* In3Ga2P3Sb2 (space group R3m): MS-PBEl (remark: doubtful: it includes the strain energy of another functional's geometry) formation enthalpy -0.1 eV per atom